Within r²SCAN, amorphous HfO2 with a crystalline Hf3NbC4 metal gate, interfacial oxygen 2 nm⁻² (remark: a learned potential made the glass) is found to have a Φm,vac (separated metal slab) of 5.281 eV and a rigid work of separation of 3.411 J m-2.
amorphous HfSiO4 with a RhTl metal gate was studied in r²SCAN (remark: a learned potential made the glass), where its Φm,vac (separated metal slab) equals 3.682 eV and its rigid work of separation equals 0.266 J m-2.
Within r²SCAN, amorphous ZrO2 with a Sn3Ni metal gate (remark: a learned potential made the glass) is found to have a Φm,vac (separated metal slab) of 4.302 eV and a rigid work of separation of 0.382 J m-2.
amorphous ZrO2 with a Ta3Ir metal gate was studied in r²SCAN (remark: a learned potential made the glass), where its Φm,vac (separated metal slab) equals 4.146 eV and its rigid work of separation equals 3.855 J m-2.
Within r²SCAN, MoW on amorphous ZrO2 (remark: a learned potential made the glass) is found to have a Φm,vac (separated metal slab) of 4.083 eV and a rigid work of separation of 2.900 J m-2.
Within r²SCAN, largely disordered Tl on amorphous Al2O3 with 4.5 O/nm² between them (remark: a learned potential made the glass) is found to have a Φm,vac (separated metal slab) of 4.066 eV.
Within r²SCAN, amorphous HfO2 with a Zn3Hf metal gate (remark: a learned potential made the glass) is found to have a Φm,vac (separated metal slab) of 3.857 eV and a rigid work of separation of 1.768 J m-2.
amorphous ZrO2 with a crystalline AlCr metal gate, interfacial oxygen 2 nm⁻² was studied in r²SCAN (remark: a learned potential made the glass), where its Φm,vac (separated metal slab) equals 4.449 eV and its rigid work of separation equals 3.559 J m-2.
Within r²SCAN, amorphous HfO2 with a crystalline Ta3Pt metal gate, interfacial oxygen 2 nm⁻² (remark: a learned potential made the glass) is found to have a Φm,vac (separated metal slab) of 4.779 eV and a rigid work of separation of 3.782 J m-2.
Within r²SCAN, crystalline AlTa on amorphous ZrO2 with 2 O/nm² between them (remark: a learned potential made the glass) is found to have a Φm,vac (separated metal slab) of 4.503 eV and a rigid work of separation of 3.334 J m-2.
largely disordered Sc3W on amorphous Al2O3 with 4.5 O/nm² between them was studied in r²SCAN (remark: a learned potential made the glass), where its Φm,vac (separated metal slab) equals 3.178 eV.
Within r²SCAN, amorphous ZrO2 with a crystalline WC metal gate, interfacial oxygen 7 nm⁻² (remark: a learned potential made the glass) is found to have a Φm,vac (separated metal slab) of 5.598 eV.
crystalline Ir3W on amorphous HfO2 was studied in r²SCAN (remark: a learned potential made the glass), where its Φm,vac (separated metal slab) equals 5.210 eV and its rigid work of separation equals 2.583 J m-2.
Within r²SCAN, largely disordered TaZn on amorphous HfO2 (remark: a learned potential made the glass) is found to have a Φm,vac (separated metal slab) of 3.994 eV and a rigid work of separation of 2.801 J m-2.
amorphous Al2O3 with a crystalline NbAlC2 metal gate was studied in r²SCAN (remark: a learned potential made the glass), where its Φm,vac (separated metal slab) equals 4.318 eV and its rigid work of separation equals 2.808 J m-2.
Within r²SCAN, amorphous Al2O3 with a largely disordered BaNi metal gate, interfacial oxygen 7 nm⁻² (remark: a learned potential made the glass) is found to have a Φm,vac (separated metal slab) of 2.470 eV.
amorphous ZrO2 with an In3Be metal gate was studied in r²SCAN (remark: a learned potential made the glass), where its Φm,vac (separated metal slab) equals 4.046 eV and its rigid work of separation equals 1.428 J m-2.
amorphous ZrO2 with a Zn3Cd metal gate was studied in r²SCAN (remark: a learned potential made the glass), where its Φm,vac (separated metal slab) equals 4.032 eV and its rigid work of separation equals 0.647 J m-2.
Within r²SCAN, amorphous HfO2 with a W3Au metal gate (remark: a learned potential made the glass) is found to have a Φm,vac (separated metal slab) of 4.465 eV and a rigid work of separation of 1.822 J m-2.
Within r²SCAN, amorphous HfO2 with a largely disordered Y3Rh metal gate, interfacial oxygen 2 nm⁻² (remark: a learned potential made the glass) is found to have a Φm,vac (separated metal slab) of 3.012 eV and a rigid work of separation of 3.746 J m-2.
Within r²SCAN, amorphous Al2O3 with a Cd3Al metal gate (remark: a learned potential made the glass) is found to have a Φm,vac (separated metal slab) of 3.925 eV and a rigid work of separation of 0.729 J m-2.
Within r²SCAN, amorphous HfO2 with a Sr3Ca metal gate (remark: a learned potential made the glass) is found to have a Φm,vac (separated metal slab) of 2.637 eV.
amorphous ZrO2 with a BaCu metal gate was studied in r²SCAN (remark: a learned potential made the glass), where its Φm,vac (separated metal slab) equals 2.344 eV and its rigid work of separation equals 2.530 J m-2.
amorphous ZrO2 with a RhSc metal gate was studied in r²SCAN (remark: a learned potential made the glass), where its Φm,vac (separated metal slab) equals 3.249 eV and its rigid work of separation equals 3.554 J m-2.